Formula & Space group & Functional & Result \\
\hline
SnCoLa$_5$ & P4/mmm & r2SCAN meta-GGA & sizes of spin moments (with spin-orbit coupling, Co) 1.18 μB; net spin moment (with spin-orbit coupling) 1.43 μB per formula unit \\
PuZn$_2$AgO$_6$ & P1 & r2SCAN+U & sizes of spin moments (with spin-orbit coupling, Ag) 0.39 μB; sizes of spin moments (with spin-orbit coupling, Pu) 1.74 μB; sizes of spin moments (with spin-orbit coupling, O) 0.11 μB \\
InIrTiMg & P4mm & r2SCAN meta-GGA & sizes of spin moments (with spin-orbit coupling, Ti) 0.20 μB \\
VMnTlF$_6$ & C2 & r2SCAN+U & sizes of spin moments (with spin-orbit coupling, Mn) 4.27 μB; sizes of spin moments (with spin-orbit coupling, V) 1.55 μB; net spin moment (with spin-orbit coupling) 7.00 μB per formula unit \\
Ti2Co2Ir2ZnGa & P-4m2 & r2SCAN meta-GGA & sizes of spin moments (with spin-orbit coupling, Co) 1.32 μB \\
WPaBa$_2$O$_6$ & Fm-3m & r2SCAN+U & sizes of spin moments (with spin-orbit coupling, W) 1.38 μB \\
MnZr$_3$Hf$_3$Sb$_2$ & P-62m & r2SCAN meta-GGA & sizes of spin moments (with spin-orbit coupling, Mn) 2.78 μB \\
FeZnBi$_2$O$_6$ & P4mm & r2SCAN+U & sizes of spin moments (with spin-orbit coupling, Fe) 3.37 μB \\
Mo$_2$AmNaO$_8$ & I-4 & r2SCAN meta-GGA & sizes of spin moments (with spin-orbit coupling, Am) 5.32 μB; net spin moment (with spin-orbit coupling) 5.84 μB per formula unit \\
PuRbO$_4$ & P2$_1$/c & r2SCAN+U & sizes of spin moments (with spin-orbit coupling, Pu) 0.93 μB \\
SnVLa & P4/nmm & r2SCAN meta-GGA & sizes of spin moments (with spin-orbit coupling, La) 0.29 μB; sizes of spin moments (with spin-orbit coupling, V) 2.80 μB \\
Bi$_2$Ni$_2$CoS$_2$ & C2/m & r2SCAN meta-GGA & sizes of spin moments (with spin-orbit coupling, Co) 1.28 μB \\
Cm$_3$Os$_2$O$_{10}$ & P-1 & r2SCAN meta-GGA & sizes of spin moments (with spin-orbit coupling, Cm) 6.20 μB; sizes of spin moments (with spin-orbit coupling, Os) 0.23 μB \\
Mn$_2$PbSrCl$_8$ & I-4m2 & r2SCAN+U+rVV10 & sizes of spin moments (with spin-orbit coupling, Mn) 4.32 μB \\
NpCe$_3$Tl$_3$Se$_8$ & R-3m & r2SCAN+rVV10 & sizes of spin moments (with spin-orbit coupling, Ce) 0.97 μB; sizes of spin moments (with spin-orbit coupling, Np) 2.95 μB; net spin moment (with spin-orbit coupling) 5.85 μB per formula unit \\
U$_4$PaO$_{10}$ & I4/m & r2SCAN+U & sizes of spin moments (with spin-orbit coupling, Pa) 0.17 μB; sizes of spin moments (with spin-orbit coupling, U) 1.76 μB; net spin moment (with spin-orbit coupling) 8.53 μB per formula unit \\
NpNaSeS & R3m & r2SCAN+rVV10 & sizes of spin moments (with spin-orbit coupling, Np) 3.48 μB \\
PdTlI$_2$Br$_6$ & P1 & r2SCAN+rVV10 & sizes of spin moments (with spin-orbit coupling, Pd) 0.38 μB \\
Pa$_2$Tl$_3$NaTe$_6$ & C2/m & r2SCAN+rVV10 & sizes of spin moments (with spin-orbit coupling, Pa) 0.95 μB \\
Rb2PbPuS4 & P2/m & r2SCAN+rVV10 & sizes of spin moments (with spin-orbit coupling, Pu) 3.85 μB \\
SrPu2Se4 & Cmcm & r2SCAN+rVV10 & sizes of spin moments (with spin-orbit coupling, Pu) 4.59 μB; net spin moment (with spin-orbit coupling) 4.85 μB per formula unit \\
IrOCl$_3$ & P4$_2$/mnm & r2SCAN+rVV10 & sizes of spin moments (with spin-orbit coupling, Ir) 0.04 μB \\
Au$_4$CoSc$_5$ & P4/mmm & r2SCAN meta-GGA & sizes of spin moments (with spin-orbit coupling, Co) 1.54 μB \\
Ba4PtHgI2 & P2/m & r2SCAN+rVV10 & sizes of spin moments (with spin-orbit coupling, Hg) 0.14 μB \\